Cs3HClF (P2_1/m, no. 11) by HSE => calculated Eg^dir 4.35 eV, bandgap calculated with spin–orbit coupling (SOC) 4.27 eV
Al3Ag2Y2 (Cmcm, no. 63) by r²SCAN => plasma frequency 3.14 eV, RMS Fermi velocity 3.66 ×10⁵ m/s, λ × ρ0 20.2 ×10⁻¹⁶ Ω m², ħω_p,min 2.73 eV, maximum plasma energy ħω_p 3.74 eV, resistivity–mean free path product along the best axis 15.2 ×10⁻¹⁶ Ω m²
NiLiCl4 (P-1, no. 2) by r2SCAN+U+rVV10 => mean combined spin moment of each Ni atom and the polarization it induces 1 Bohr magnetons
ThCu2Rb2Te4 (C2/m, no. 12) by r2SCAN+rVV10 => hole effective mass along [010] 0.28 m_e, mh* along a 1.5 m_e
NiScSi (Pnma, no. 62) by r²SCAN => ε1 at 633 nm 3.2, imaginary permittivity ε″ at 633 nm 19
calcium scandate (CaSc2O4) (Pnma, no. 62) by r²SCAN => bulk/shear modulus ratio 1.72, speed of sound (longitudinal) 8.46 km s⁻¹, transverse acoustic velocity 4.84 km s⁻¹, Debye-averaged speed of sound 5.38 km s⁻¹, ΘD 705 K, κ_min 2.0 W m-1 K-1
Pt4Ni3Si (I4/mmm, no. 139) by r²SCAN => imaginary part of the interband dielectric function at 3 eV 15, imaginary part of the interband dielectric function at 5 eV 6.0
ScTi2N3 (Immm) by r²SCAN => principal EFG component Vzz at the Sc site -1.54 ×10²¹ V/m², quadrupole asymmetry parameter for scandium 0.14, magnitude of the Sc quadrupole coupling constant 8.22 MHz, highest ν_NQR(Sc) 1.76 MHz, principal EFG component Vzz at the Ti site 1.23 ×10²¹ V/m², quadrupole asymmetry parameter for titanium 0.20
LaPt3As (I4mm) by r²SCAN => average volume of lanthanum atoms by Bader partitioning 19.9 Å³, average volume of platinum atoms by Bader partitioning 20.3 Å³, average volume of arsenic atoms by Bader partitioning 15.4 Å³
NpCu2Sb2O4Se2 (C2/m, no. 12) by r²SCAN => abs(m_spin) on Np (SOC) 2.55 Bohr magnetons, total spin magnetic moment with spin-orbit coupling 2.88 μB per formula unit
RbHSO4 (Pc) by r²SCAN => electron density-of-states effective mass 0.52 m_e, conduction band effective density of states Nc at 300 K 9.5e+18 cm⁻³, energy of the next conduction band above the lowest one 0.81 eV, hole eff. mass 29 m_e, hole density-of-states effective mass 15 m_e, effective density of states in the valence band at 300 K 1.4e+21 cm⁻³
FeRh3Ga2 (P-3m1) by r²SCAN => minimum rhodium–gallium bond distance d_min 2.56 Å, minimum iron–rhodium bond distance d_min 2.60 Å